Simulation summary

Within GGA-PBEsol, a (100)-oriented surface of W₂NiP₃ (C2/m, no. 12) (18.2 Å thick) is found to have a surface energy of 2.1 J/m².

A (112̄0)-oriented surface of Co₃CuAl₂ (P3m1, no. 156) (7.8 Å thick) was studied in GGA-PBEsol, where its surface energy equals 1.9 J/m².

A (100)-oriented surface of AuSn₄Sb₂ (C2/m, no. 12) (17.8 Å thick) was studied in GGA-PBEsol, where its surface energy equals 0.5 J/m².

Within rigid-ion Morse (force field), the (100) surface of MgZn3O4 (C2/m) (11.0 Å film) is found to have a surface energy of 1.0 J/m².

Within GGA-PBEsol, a (010)-oriented surface of Y₂ZnSn (P2₁/m, no. 11) (8.4 Å thick) is found to have a surface energy of 1.2 J/m².

Within GGA-PBEsol, a (010)-oriented surface of CsSnF₂Br (Cm, no. 8) (7.1 Å thick) is found to have a surface energy of 0.1 J/m².

Within HSE, a (100)-oriented surface of Pt₅Sn (C2/m, no. 12) (16.7 Å thick) (remark: doubtful: it includes the strain energy of another functional's geometry) is found to have a surface energy of 1.8 J/m².

A (010)-oriented surface of La₃Au₄Sn₂ (C2/m, no. 12) (9.4 Å thick) was studied in HSE03 (remark: doubtful: it includes the strain energy of another functional's geometry), where its surface energy equals 1.1 J/m².

A (112̄0)-oriented surface of BaPtZn (P6̄m2, no. 187) (17.5 Å thick) was studied in MACE-MPA-0 (machine-learned potential), where its surface energy equals 0.6 J/m².

A (100)-oriented surface of Ca₂CdAsBi (Cmc2₁, no. 36) (8.9 Å thick) was studied in MACE-MPA-0 (machine-learned potential), where its surface energy equals 0.7 J/m².

Within HSE, a (0001)-oriented surface of Cu₂Ni₃Ge₂ (R3̄m, no. 166) (12.3 Å thick) (remark: doubtful: it includes the strain energy of another functional's geometry) is found to have a surface energy of 1.1 J/m².

Within GGA-PBEsol, a (100)-oriented surface of La₄CoCl₅ (C2/m, no. 12) (16.0 Å thick) is found to have a surface energy of 0.1 J/m².

Within HISS+SOC, the (100) surface of SrTeF6 (C2/m) (8.9 Å film) (remark: doubtful: it includes the strain energy of another functional's geometry) is found to have a surface energy of 0.0 J/m².

A (010)-oriented surface of PbCd₃Se₂Te₂ (Amm2, no. 38) (5.0 Å thick) was studied in HSE, where its surface energy equals 0.3 J/m².

Within r²SCAN, a (101̄0)-oriented surface of WPt₅ (R32, no. 155) (8.3 Å thick) is found to have a surface energy of 2.2 J/m².

A (110)-oriented surface of tetragonal silver gallium sulfide (16.0 Å thick) was studied in LDA (remark: doubtful: it includes the strain energy of another functional's geometry), where its surface energy equals 0.6 J/m².

A (100)-oriented surface of ordered GaAs₀.₅Sb₀.₅ (P2₁, no. 4) (11.4 Å thick) was studied in PET-OMAD-S (machine-learned potential), where its surface energy equals 0.4 J/m².

Within LDA, a (112̄0)-oriented surface of InSbSe₂ (R3̄m, no. 166) (10.4 Å thick) (remark: doubtful: it includes the strain energy of another functional's geometry) is found to have a surface energy of 0.5 J/m².

Within r²SCAN, the (001) surface of PdNi2P (Cmcm) (13.0 Å film) is found to have a surface energy of 2.0 J/m².

Within GGA-PBEsol, a (101)-oriented surface of Mg₂Y₃Sc (P4/mmm, no. 123) (13.9 Å thick) (remark: doubtful: the cells may differ in a second way, such as a distortion that only some of them made, so their differences needn't come from the stated change) is found to have a surface energy of 1.1 J/m².

Within r²SCAN, a (101̄0)-oriented surface of CaSb (P6₃/mmc, no. 194) (4.1 Å thick) (remark: doubtful: the cells may differ in a second way, such as a distortion that only some of them made, so their differences needn't come from the stated change) is found to have a surface energy of 0.6 J/m².

Within r²SCAN, a (100)-oriented surface of Cu₂HfS₂Se (C2/m, no. 12) (9.2 Å thick) is found to have a surface energy of 0.3 J/m².

A (110)-oriented surface of Hf₂MnRh (Fm3̄m, no. 225) (4.5 Å thick) was studied in CHGNet 0.3.0 (machine-learned potential), where its surface energy equals 1.2 J/m².

Within GGA-PBEsol, a (112̄0)-oriented surface of RbAlSbH (R3m, no. 160) (8.7 Å thick) is found to have a surface energy of 0.4 J/m².